Computed values

Cu<sub>2</sub>MnSnSe<sub>2</sub>S<sub>2</sub> [Fmm2, orthorhombic], 1 + 1 superlattice
functional: GGA-PBE
magnetic moment: 0.61 μB per atom